{"compound": "Sc3SiTe2", "space_group": "P-3m1", "method": "r2SCAN meta-GGA", "mean imaginary relative permittivity ε″ due to interband transitions in the 800–2500 nm range": 6.3, "volume-normalized absorption cross-section of a small spherical particle in water, averaged over λ = 700–1350 nm [μm² per μm³]": 5.6, "volume-normalized absorption cross-section of a small spherical particle in water, averaged over λ = 400–700 nm [μm² per μm³]": 16.3}
{"compound": "Nd2InGa2", "space_group": "P4/mbm", "method": "r2SCAN+rVV10", "mean imaginary relative permittivity ε″ due to interband transitions in the 800–2500 nm range": 32.2, "volume-normalized absorption cross-section of a small spherical particle in water, averaged over λ = 700–1350 nm [μm² per μm³]": 5.1, "volume-normalized absorption cross-section of a small spherical particle in water, averaged over λ = 400–700 nm [μm² per μm³]": 13.4}